DFT results

When Lu2AuCuGe2 in P3m1 (on the lattice of Y2AuCuGe2) is calculated with AM05, the N(E) within ~0.2 eV of EF is 0.183 states/eV per atom.

We ran LDA on Ge9C in R3m (+1.6% uniaxial strain along [0001]) and found that its N(E) within ~0.2 eV of EF is 0.081 states/eV per atom.